Computed values

Si(100)-(2×1):Cl with one Cl per dimer atom, SiHCl3 adsorbed, 1.18 nm² cell, gas at 10 Pa / transition-state theory on r2SCAN+rVV10 (remark: not checked against measurements) / log10 of the equilibrium fractional coverage by the intact molecule, ignoring reactions (250 °C): -10.0
clean (0001) facet of Ru, bis(ethylcyclopentadienyl)ruthenium adsorbed on a full inhibitor layer of 2,2,6,6-tetramethyl-3,5-heptanedione (enol) (bound by Hthd → C11H19O2* + ½ H2; 1.9 per nm²), less one molecule per cell,, 1.57 nm² cell, gas at 10 Pa / transition-state theory on rev-vdW-DF2//r2SCAN+rVV10 (remark: not checked against measurements; the inhibitors move aside, over an unknown barrier; with estimated vibrations) / log10 of the equilibrium fractional coverage by the intact molecule, ignoring reactions (250 °C): -2.4
clean (110) facet of W, Mo(CO)6 adsorbed on a full inhibitor layer of hexafluoroacetylacetone (enol) (bound by Hhfac → C5HO2F6* + ½ H2; 2.0 per nm²), less one molecule per cell,, 1.48 nm² cell, gas at 10 Pa / transition-state theory on r2SCAN+rVV10 (remark: not checked against measurements; with estimated vibrations) / log10 of the equilibrium fractional coverage by the intact molecule, ignoring reactions (250 °C): 0.0
F-terminated amorphous SiO2 (4.1 F nm⁻²), RuO4 adsorbed, 1.45 nm² cell, gas at 10 Pa / transition-state theory on HSE06-D3(BJ)//r2SCAN+rVV10 (remark: not checked against measurements; one patch of a glass that a learned potential made; the slab has a lower form) / log10 of the equilibrium fractional coverage by the intact molecule, ignoring reactions (250 °C): -6.1
amorphous Si3N4 with 4.3 NH2 and 4.3 NH per nm², tricarbonyl(2,3-dimethylbutadiene)ruthenium adsorbed on a full inhibitor layer of butanal (bound by butanal → C4H8O*; 0.9 per nm²), 1.16 nm² cell, gas at 10 Pa / transition-state theory on r2SCAN+rVV10 (remark: not checked against measurements; one patch of a glass that a learned potential made; the slab has a lower form; with estimated vibrations) / log10 of the equilibrium fractional coverage by the intact molecule, ignoring reactions (250 °C): -7.8
clean (111) facet of Pt, butanethiol adsorbed, 1.07 nm² cell, gas at 10 Pa / transition-state theory on r2SCAN+rVV10 (remark: its electronic state is in doubt) / log10 of the equilibrium fractional coverage by the intact molecule, ignoring reactions (250 °C): 0.0
TiN(111), with a full layer of O in the places of the next N, and H on one O in three, MoO2Cl2 adsorbed, 0.93 nm² cell, gas at 10 Pa / transition-state theory on r2SCAN+rVV10 (remark: not checked against measurements; crowded by its periodic images; the adsorbed molecule is an ion) / log10 of the equilibrium fractional coverage by the intact molecule, ignoring reactions (250 °C): -1.3
clean (111) facet of Cu, (diisopropylamino)silane adsorbed on a full inhibitor layer of aniline (bound by aniline → C6H6N* + ½ H2; 5.4 per nm²), less one molecule per cell,, 1.48 nm² cell, gas at 10 Pa / transition-state theory on rev-vdW-DF2//r2SCAN+rVV10 (remark: not checked against measurements; with estimated vibrations) / log10 of the equilibrium fractional coverage by the intact molecule, ignoring reactions (250 °C): -10.9
clean (110) facet of Mo, Mo(CO)6 adsorbed on a full inhibitor layer of aniline (bound by aniline → C6H6N* + ½ H2; 2.6 per nm²), less one molecule per cell,, 1.54 nm² cell, gas at 10 Pa / transition-state theory on rev-vdW-DF2//r2SCAN+rVV10 (remark: not checked against measurements; with estimated vibrations) / log10 of the equilibrium fractional coverage by the intact molecule, ignoring reactions (250 °C): -10.8
amorphous TiO2 with 4.1 OH/nm², TiCl4 adsorbed on a full inhibitor layer of butanethiol (bound by BuSH + OH* → C4H9S* + H2O; 2.7 per nm²), less one molecule per cell,, 1.46 nm² cell, gas at 10 Pa / transition-state theory on rev-vdW-DF2//r2SCAN+rVV10 (remark: not checked against measurements; one patch of a glass that a learned potential made; with estimated vibrations) / log10 of the equilibrium fractional coverage by the intact molecule, ignoring reactions (250 °C): -0.8
Ge(100)-(2×1):H with one H per dimer atom, (dimethylamino)trimethylsilane adsorbed, 1.28 nm² cell, gas at 10 Pa / transition-state theory on optB88-vdW//r2SCAN+rVV10 (remark: not checked against measurements) / log10 of the equilibrium fractional coverage by the intact molecule, ignoring reactions (250 °C): -7.7
amorphous HfO2 with 6.7 OH per nm², tetrakis(dimethylamido)hafnium adsorbed on a full inhibitor layer of hexanethiol (bound by HexSH + OH* → C6H13S* + H2O; 4.2 per nm²), 1.19 nm² cell, gas at 10 Pa / transition-state theory on ωB97M-V//r2SCAN+rVV10 (remark: not checked against measurements; one patch of a glass that a learned potential made; with estimated vibrations) / log10 of the equilibrium fractional coverage by the intact molecule, ignoring reactions (250 °C): -7.7
amorphous Al2O3 with 7.2 OH/nm², Si3H8 adsorbed, 1.11 nm² cell, gas at 10 Pa / transition-state theory on optB88-vdW//r2SCAN+rVV10 (remark: not checked against measurements; includes a surface proton's move; one patch of a glass that a learned potential made; the slab has a lower form) / log10 of the equilibrium fractional coverage by the intact molecule, ignoring reactions (250 °C): -4.9